crystal  space group  case  theory  remark  result
polar orthorhombic hafnium oxide  Pca21  pair made of titanium on the hafnium site and the oxygen vacancy (Ti_{Hf}–V_{O}), charge -1, spin 1/2, on the O site with 4 Hf at a mean 2.18 Å, about C1 symmetry, nucleus: Ti with 6 O at 1.99 to 2.56 Å, part of the defect and with the most spin  DD-PBE0 on HSE06 geometries  transition-metal guests' couplings missed their lab check; much of the isotropic part may be the PAW potential's error; the electron may be partly the host's own; the orbital term is left out, and may be large  isotropic ⁴⁷Ti hyperfine coupling a 36.8 MHz
4H-SiC  P63mc  Ti on Si's site next to interstitial C, 4H polytype, charge +1, spin 1/2, on the quasi-cubic site of Si, about Cs symmetry, nucleus: Ti with 6 C at 1.98 to 2.59 Å, part of the defect, 2.31 Å from the atom with the most spin  r2SCAN on HSE06 geometries  transition-metal guests' couplings missed their lab check; this charge is never the stable one; much of the isotropic part may be the PAW potential's error; the orbital term is left out, and may be large; in a test radical the isotropic part was over 25% off the all-electron value  isotropic ⁴⁷Ti hyperfine coupling a 11.2 MHz
rutile TiO2  P42/mnm  Zn on Ti's site, charge -1, spin 1/2, about Cs symmetry, nucleus: Ti with 6 O at 1.85 to 2.09 Å, 2.09 Å from the atom with the most spin  r2SCAN on HSE06 geometries  this charge is never the stable one; in a test radical the isotropic part was over 25% off the all-electron value  isotropic ⁴⁷Ti hyperfine coupling a 4.50 MHz; axial ⁴⁷Ti hyperfine coupling b (A∥ = a + 2b) -0.26 MHz
tetragonal strontium titanate  -  ruthenium on the titanium site (Ru_{Ti}), charge +2, spin 1, about C1 symmetry, nucleus: Ti with 6 O at 1.88 to 2.01 Å, 3.93 Å from the atom with the most spin  DD-PBE0 on HSE06 geometries  hardly checked against measurements for such a metal; some of the distortion may be the host's own  isotropic ⁴⁷Ti hyperfine coupling a 0.64 MHz; axial ⁴⁷Ti hyperfine coupling b (A∥ = a + 2b) -0.02 MHz